Simulation summary

| Formula | Space group | System | Functional | Calculated E_gap [eV] | observed |
|---|---|---|---|---|---|
| orthorhombic LaPSe | Pnma | - | HSE06 | 1.0 | - |
| Zr4CSb2As | P-3m1 | (11-20) surface, 9.0 Å film | HSE06 | 0.0 | - |
| tetragonal Al3FeMn2 (101) surface | P4/mmm | film 5.4 angstroms in thickness | HSE06 | 0.0 | - |
| orthorhombic ordered Si0.5Ge0.5 (100) surface | Pmma | 7.8 Å layer with hydrogen surface passivation | HSE06 | 1.7 | Si0.5Ge0.5 (alloy, amorphous): optical gap = 1.45 eV (film, hydrogenated a-Si,Ge:H, about 50 at.% Ge, glow discharge, Tauc plot) |